Calculated properties

1. a bilayer of GaSe-type GaInS2 (S-In-Ga-S from the bottom) on SnSe2 in AbC BaaB stacking, sites lettered from the bottom, anions in capitals, strained to a common lattice: rev-vdW-DF2 with spin-orbit coupling (remark: not checked against measurements) VBM at Γ relative to the vacuum level above -5.714 eV, fraction of the VBM probability density in layer 1 from the bottom 100 %, fraction of the VBM probability density in layer 2 from the bottom 0.00 %, conduction band minimum at M relative to the top vacuum level -5.190 eV, wavefunction weight on layer 1 from the bottom at the conduction band edge Ec 97 %, wavefunction weight on layer 2 from the bottom at the conduction band edge Ec 3 %
2. reaction Ni(tmeda)(C2H4)Cl* → Ni(tmeda)Cl* + C2H4* on Ni(111), tmeda: tetramethylethylenediamine: r²SCAN+rVV10//rev-vdW-DF2 (remark: the same calculation in rev-vdW-DF2 missed its lab check; the path may rise further; only an estimate, as no saddle converged; further bonds break past the saddle) barrier height from the adsorbed reactant to the transition state 0.48 eV